Computed values

At the r2SCAN+rVV10 level, a shorted capacitor of wurtzite Al0.75Y0.25N (0001) between Co(0001) electrodes (8 cation planes thick, ordered alloy with zigzag chains of the rarer cation, hcp Co strained to fit the film, abrupt single-domain model, at the interface that the polarization points toward) (remark: not checked against measurements) shows an area-normalised count of contacts from film nitrogen to electrode cobalt of 2.7 per nm², a shortest N(film)–Co(electrode) distance of 2.34 Å, an average length of interfacial contacts between N atoms of the film and Co atoms of the electrode of 2.34 Å, an area-normalised count of contacts from film aluminum to electrode cobalt of 18.8 per nm², a shortest Al(film)–Co(electrode) distance of 2.52 Å and an average length of interfacial contacts between Al atoms of the film and Co atoms of the electrode of 2.69 Å.